Within HISS, the (11-20) facet of trigonal K2AlF6 [No. 164] (11.2 Å film) (remark: doubtful: a missing or small moment may come from starting with too little spin, or none) is found to have a calculated band gap of 0.0 eV. Within MACE-MPA-0+D3(BJ) (machine-learned potential), monoclinic Y2V2O7 [No. 12] is found to have a volume of 15 Å³/atom. A neutral vacancy on the nitrogen sublattice in cubic MgZr3N [No. 221] (35-atom cell, from the pure elements) was studied in r2SCAN, where its formation energy equals 4.6 eV. Within TM, arsenic incorporated on the tellurium sublattice (site 2 of 2) in rhombohedral Pt3Se4Te2 [No. 146] (1 in 8) is found to have a density of states within about 0.4 eV of the Fermi level of 0.284 states/eV per atom. The (1 1 0) facet of cubic TiFe2Ga [No. 225] (8.1 Å film) was studied in PBEsol+SOC (remark: doubtful), where its largest orbital moment on one atom, in size equals 0.072 μB. A neutral vacancy on the zinc sublattice in cubic LaScZn4 [No. 216] (24-atom cell) was studied in r2SCAN, where its mean outward shift of the defect site's first shell of neighbours equals 0.023 Å and its largest shift of a host atom equals 0.077 Å. Cobalt incorporated on the platinum sublattice (next to 11 Cu and 1 Pt) in monoclinic Pt3Cu8 [No. 12] (1 in 9) was studied in r2SCAN+rVV10, where its density of states within about 0.4 eV of the Fermi level equals 0.343 states/eV per atom, its spin polarisation near the Fermi level equals -6.65 %, its net spin moment of the cell equals 1.938 μB and its largest spin moment on one atom equals 1.957 μB. Within BLYP, the (11-20) facet of rhombohedral GeSi6C [No. 160] (7.4 Å film) is found to have a work function of 4.5 eV. Within EAM (force field), CoPt2Ni [I4/mmm] is found to have a shear modulus (Hill average) of 60.84 GPa, a Young's modulus (Hill average) of 167.3 GPa, an elastic constant C11 of 287.4 GPa, an elastic constant C12 of 193.4 GPa, an elastic constant C13 of 202.3 GPa and an elastic constant C33 of 246.4 GPa. Within HSE06, the (0 0 1) facet of cubic manganese fluorotitanate [No. 225] (15.8 Å film) is found to have an ionization energy of 8.5 eV. Within PBEsol, tetragonal TiPd12Sn3 [No. 123] is found to have a density of states within about 0.4 eV of the Fermi level of 0.338 states/eV per atom. The (010) surface of BeHg5Te6 [Cm] (13.5 Å film) was studied in r2SCAN, where its electron affinity equals 4.3 eV. The (0 0 1) facet of tetragonal gallium(II) oxide [No. 92] (13.5 Å film) was studied in HSEsol, where its calculated band gap equals 0.0 eV. Within HSE06, the (1 0 0) facet of tetragonal Li2TlAsS4 [No. 121] (6.6 Å film) is found to have an electron affinity of 3.6 eV. rhombohedral Au4In2Sb [No. 166] was studied in HSE12, where its calculated band gap equals 0.0 eV. Bismuth incorporated on the selenium sublattice (next to 1 Sn and 2 Ta) in a sheet of TaSnSSe3 (16.7% Bi) was studied in AM05 (remark: doubtful), where its work function equals 4.8 eV. tetragonal tungstic oxide [No. 129] was studied in HLE17, where its onset of strong absorption (10 per μm) equals 1.900 eV, its reflectance at 589 nm equals 27.31 %, its refractive index at 589 nm equals 2.945, its refractive index at 193 nm equals 1.466 and its extinction coefficient at 193 nm equals 0.766. Experimentally, WO3 (P21/c) has a refractive index of 2.5 (single crystal, 298 K, mean of principal indices, modified Chaulnes method). Br substituting for Cl in SmBi2O4Cl [P4/mmm] (1 in 4) was studied in PET-OMat-S (machine-learned potential), where its substitution energy equals 0.4 eV. cubic La2CrGa6 [No. 225] was studied in r2SCAN (remark: not the ground state), where its density of states within about 0.4 eV of the Fermi level equals 0.368 states/eV per atom, its spin polarisation near the Fermi level equals 3.72 % and its largest spin moment on one atom equals 2.970 μB. Within r2SCAN, trigonal LaIrCoO6 [No. 149] is found to have a net magnetic moment of 0.3 μB/atom. Within r2SCAN, Pb substituting for Sn (site 1 of 2) in Cd3Sn4HgTe8 [C2/m] (1 in 8) is found to have a substitution energy of -0.4 eV. Within MS-B86bl, the (001) surface of In5Sn2 [C2/m] (22.1 Å film) is found to have a work function of 3.8 eV. cubic Pd3Sn2S2 [No. 199] was studied in r2SCAN+SOC, where its density of states within about 0.4 eV of the Fermi level equals 0.329 states/eV per atom. The (1 0 0) facet of stannite copper cadmium germanium selenide [No. 121] (11.5 Å film) was studied in PBEsol, where its ionization energy equals 5.6 eV. The (1 0 0) facet of tetragonal RaPo3 [No. 127] (16.5 Å film) was studied in r2SCAN, where its ionization energy equals 4.9 eV. Within HSE06, the (11-20) surface of PbSn2S3 [P-3m1] (8.2 Å film) is found to have a calculated smallest direct gap of 1.536 eV. Within r2SCAN, the (1 0 0) facet of monoclinic Ca2Pd2In3 [No. 12] (9.5 Å film) is found to have a mean distance to the nearest neighbour of 2.764 Å, a distance between the film's outermost nuclei of 7.464 Å and a shortest distance between two atoms of 2.714 Å. Within PBEsol, Bi substituting for Te in CaScCuS2Te [Cmcm] (1 in 6) is found to have a calculated gap between filled and empty levels of 0.000 eV. Within LDA, neutral interstitial tellurium in trigonal MgCd3Se2Te2 [No. 156] (48-atom cell, from the pure elements) (remark: doubtful: it includes the strain energy of another functional's geometry) is found to have a formation energy of 0.9 eV. Within DD-r2SCANH, bismuth incorporated on the tellurium sublattice in rhombohedral CsLaTe2 [No. 166] (1 in 14) is found to have a net spin moment of the cell of 1 μB and a largest spin moment on one atom of 0.512 μB. Within PBEsol, the (1 1 0) facet of tetragonal Ti2TaGe [No. 123] (11.7 Å film) is found to have a density of states within about 0.2 eV of the Fermi level of 0.960 states/eV per atom. The (11-20) facet of rhombohedral IrCo7 [No. 166] (5.1 Å film) was studied in PBEsol, where its density of states within about 0.2 eV of the Fermi level equals 1.215 states/eV per atom, its spin polarisation near the Fermi level equals -50.02 % and its largest spin moment on one atom equals 1.872 μB.